{"formula": "zinc scandium hafnium nitride ZnSc8Hf6N15", "sg": "C2/m", "xc": "r²SCAN", "share of sunlight that a flat surface absorbs [%]": 42, "transmittance of daylight through a film 10 nm thick [%]": 93, "plasmonic quality −ε1/ε2 at 633 nm": 1.70, "reflectance at 633 nm [%]": 57, "contrast of the reflectance between polarisations at 633 nm [points]": 19, "redness a* less yellowness b*": 65}
{"formula": "Ba2Ti2Fe2As4O", "sg": "I4/mmm", "xc": "r²SCAN", "share of sunlight that a flat surface absorbs [%]": 61, "transmittance of daylight through a film 10 nm thick [%]": 35, "plasmonic quality −ε1/ε2 at 633 nm": 0.00, "reflectance at 633 nm [%]": 40, "redness a* less yellowness b*": -4.0}
{"formula": "TiSe7", "sg": "P21/m", "xc": "r²SCAN+D4", "share of sunlight that a flat surface absorbs [%]": 54, "plasmonic quality −ε1/ε2 at 633 nm": 0.00, "reflectance at 633 nm [%]": 46, "contrast of the reflectance between polarisations at 633 nm [points]": 32}
{"formula": "scandium titanium nitride Sc17Ti18N36", "sg": "C2/m", "xc": "r²SCAN", "share of sunlight that a flat surface absorbs [%]": 49, "transmittance of daylight through a film 10 nm thick [%]": 71, "reflectance at 633 nm [%]": 10, "contrast of the reflectance between polarisations at 633 nm [points]": 2, "mean ε2 of the transitions between bands from 800 to 2500 nm": 10.3, "mean absorption of a small sphere in water from 700 to 1350 nm [μm² per μm³]": 24.2}
{"formula": "AsSe", "sg": "I4/mmm", "xc": "r²SCAN", "share of sunlight that a flat surface absorbs [%]": 41, "transmittance of daylight through a film 10 nm thick [%]": 20, "plasmonic quality −ε1/ε2 at 633 nm": 0.58, "reflectance at 633 nm [%]": 62, "contrast of the reflectance between polarisations at 633 nm [points]": 46}
{"formula": "AlMo3O8", "sg": "P-1", "case": "wavelength: 555, thickness: 200", "xc": "r²SCAN", "share of sunlight that a flat surface absorbs [%]": 71, "transmittance of daylight through a film 200 nm thick [%]": 8, "width of the hyperbolic range of photon energy [eV]": 0.00, "contrast of the reflectance between polarisations at 555 nm [points]": 11}
{"formula": "cadmium bismuth oxide CdBi2O", "sg": "P2/m", "case": "wavelength: 633, thickness: 10", "xc": "r²SCAN", "share of sunlight that a flat surface absorbs [%]": 29, "transmittance of daylight through a film 10 nm thick [%]": 15, "width of the hyperbolic range of photon energy [eV]": 0.00, "contrast of the reflectance between polarisations at 633 nm [points]": 6, "mean absorption of a small sphere in water from 400 to 700 nm [μm² per μm³]": 10.8, "mean absorption of a small sphere in water from 700 to 1350 nm [μm² per μm³]": 2.2}
{"formula": "vanadium rhodium nitride V3RhN", "sg": "Pm-3m", "xc": "r²SCAN", "share of sunlight that a flat surface absorbs [%]": 37, "transmittance of daylight through a film 10 nm thick [%]": 17, "plasmonic quality −ε1/ε2 at 633 nm": 0.09, "reflectance at 633 nm [%]": 61, "mean ε2 of the transitions between bands from 800 to 2500 nm": 48.7, "mean absorption of a small sphere in water from 700 to 1350 nm [μm² per μm³]": 3.6}
{"formula": "titanium selenide TiSe2", "sg": "R-3m", "xc": "r²SCAN+D4", "share of sunlight that a flat surface absorbs [%]": 60, "plasmonic quality −ε1/ε2 at 633 nm": 0.19, "reflectance at 633 nm [%]": 46, "contrast of the reflectance between polarisations at 633 nm [points]": 30}
{"formula": "ζ-Mn2N", "xc": "r²SCAN", "share of sunlight that a flat surface absorbs [%]": 50, "transmittance of daylight through a film 10 nm thick [%]": 31, "plasmonic quality −ε1/ε2 at 633 nm": 0.00, "reflectance at 633 nm [%]": 46, "mean ε2 of the transitions between bands from 800 to 2500 nm": 30.8, "mean absorption of a small sphere in water from 700 to 1350 nm [μm² per μm³]": 6.4}
{"formula": "lithium barium iron arsenide Li2Ba3Fe4As6", "sg": "Fmmm", "case": "wavelength: 5000, thickness: 10", "xc": "r²SCAN", "share of sunlight that a flat surface absorbs [%]": 60, "transmittance of daylight through a film 10 nm thick [%]": 36, "width of the hyperbolic range of photon energy [eV]": 0.00, "contrast of the reflectance between polarisations at 5000 nm [points]": 0}
{"formula": "palladium gallium vanadium oxide Pd2GaVO4", "sg": "R-3m", "xc": "r²SCAN", "share of sunlight that a flat surface absorbs [%]": 60, "transmittance of daylight through a film 10 nm thick [%]": 59, "plasmonic quality −ε1/ε2 at 633 nm": 0.00, "reflectance at 633 nm [%]": 30, "mean ε2 of the transitions between bands from 800 to 2500 nm": 12.6, "mean absorption of a small sphere in water from 700 to 1350 nm [μm² per μm³]": 12.9}